Calculated properties

* a parallel bilayer of H-MoTe2 midway between AbA BcB and AbA CaC stacking, sites lettered from the bottom, anions in capitals, doped by two symmetric gates, carriers at 300 K, atoms held fixed: rev-vdW-DF2 (remark: not checked against measurements) electronic free-energy difference ΔF from the AbA BcB configuration at 3×10¹³ holes/cm² 23.38 meV per unit cell, electronic free-energy difference ΔF from the AbA BcB configuration at 1×10¹³ holes/cm² 22.88 meV per unit cell, electronic free-energy difference ΔF from the AbA BcB configuration at 0.3×10¹³ holes/cm² 22.61 meV per unit cell, electronic free energy relative to AbA BcB stacking with no carriers 22.48 meV per unit cell, relative electronic free energy at an electron concentration of 0.3×10¹³ cm⁻² (AbA BcB stacking as reference) 22.49 meV per unit cell, relative electronic free energy at an electron concentration of 1×10¹³ cm⁻² (AbA BcB stacking as reference) 22.48 meV per unit cell
* 1L-MoSe$_2$ on 1L-WSe$_2$ (R-type, AbA CaC), stacking listed bottom to top, anions in uppercase, strained to a common in-plane lattice constant, symmetric dual-gate doping, electronic temperature 300 K, fixed atomic positions: DFT-LDA (remark: not checked against measurements) electronic free-energy difference ΔF from the AbA BcB configuration at 3×10¹³ holes/cm² 1.66 meV per unit cell, electronic free-energy difference ΔF from the AbA BcB configuration at 1×10¹³ holes/cm² 1.72 meV per unit cell, electronic free-energy difference ΔF from the AbA BcB configuration at 0.3×10¹³ holes/cm² 1.73 meV per unit cell, electronic free energy relative to AbA BcB stacking with no carriers 1.74 meV per unit cell, relative electronic free energy at an electron concentration of 0.3×10¹³ cm⁻² (AbA BcB stacking as reference) 1.64 meV per unit cell, relative electronic free energy at an electron concentration of 1×10¹³ cm⁻² (AbA BcB stacking as reference) 1.42 meV per unit cell
* bilayer of MoSSe (S-Mo-Se from the bottom) on MoSSe (Se-Mo-S from the bottom) midway between AbA BcB and AbA CaC stacking, planes listed from the bottom, A/B/C for anions, doped via symmetric top and back gates, Fermi-Dirac smearing of 300 K, atomic coordinates frozen: rev-vdW-DF2 with spin-orbit coupling (remark: not checked against measurements) electronic free-energy difference ΔF from the AbA BcB configuration at 3×10¹³ holes/cm² 19.09 meV per unit cell, electronic free-energy difference ΔF from the AbA BcB configuration at 1×10¹³ holes/cm² 18.27 meV per unit cell, electronic free-energy difference ΔF from the AbA BcB configuration at 0.3×10¹³ holes/cm² 17.91 meV per unit cell, electronic free energy relative to AbA BcB stacking with no carriers 17.74 meV per unit cell, relative electronic free energy at an electron concentration of 0.3×10¹³ cm⁻² (AbA BcB stacking as reference) 17.76 meV per unit cell, relative electronic free energy at an electron concentration of 1×10¹³ cm⁻² (AbA BcB stacking as reference) 17.79 meV per unit cell
* bilayer of WSSe (Se-W-S from the bottom) on WSSe (S-W-Se from the bottom) midway between AbA BcB and AbA CaC stacking, planes listed from the bottom, A/B/C for anions, doped via symmetric top and back gates, Fermi-Dirac smearing of 300 K, atomic coordinates frozen: rev-vdW-DF2 with spin-orbit coupling (remark: not checked against measurements) electronic free-energy difference ΔF from the AbA BcB configuration at 3×10¹³ holes/cm² 14.49 meV per unit cell, electronic free-energy difference ΔF from the AbA BcB configuration at 1×10¹³ holes/cm² 14.52 meV per unit cell, electronic free-energy difference ΔF from the AbA BcB configuration at 0.3×10¹³ holes/cm² 14.51 meV per unit cell, electronic free energy relative to AbA BcB stacking with no carriers 14.51 meV per unit cell, relative electronic free energy at an electron concentration of 0.3×10¹³ cm⁻² (AbA BcB stacking as reference) 14.50 meV per unit cell, relative electronic free energy at an electron concentration of 1×10¹³ cm⁻² (AbA BcB stacking as reference) 14.47 meV per unit cell